First-principles data

| Compound | System | Method | Remark | Vertical level above valence band of diamond (charge 0 to -1) [eV] | Structural relaxation energy after vertical charging, q = 0 to q = -1 [eV] | Vertical level above valence band of diamond (charge -1 to 0) [eV] | Structural relaxation energy after vertical charging, q = -1 to q = 0 [eV] | Mass-weighted atomic displacement on charge capture or emission, ΔQ (0/-1) [amu^½ Å] |
|---|---|---|---|---|---|---|---|---|
| •C(C)_3 defect near the interface of SiO2 on diamond(111) | 0.9 Å into the diamond from interface 1 | HSE | one site in one model; this method failed its lab check on Si and SiC | 3.54 | 0.32 | 2.85 | 0.36 | 0.7 |